| crystal | space group | system | theory | result |
|---|---|---|---|---|
| Cd$_{4}$TeSe$_{3}$ | P$\bar{4}$3m, #215 | at the lattice parameters of Hg$_{4}$TeSe$_{3}$ | PET-OMat-S (machine-learned potential) | lowest q = 0 optical phonon frequency ν$_{opt}$ (minus sign if imaginary) 43.41 1/cm |
| anhydrite (CaSO4) | Cmcm | -0.5% biaxial strain in the (100) plane | optB88-vdW | average electron effective mass 0.53 m₀ |